Simulation summary

Crystal & Case & Theory & Remark & ε(0/-1) − E_VBM (monoclinic HfO2) [eV] \\
\hline
Sc on Hf's site near the interface of monoclinic HfO2(001) on amorphous SiO2 & 1.1 Å into the monoclinic HfO2 from interface 2, at a site bonded to 7 O & DFT (r2SCAN) & one site in one model; a metastable level in HSE06; the same calculation in HSE06 missed its lab check & 0.66 \\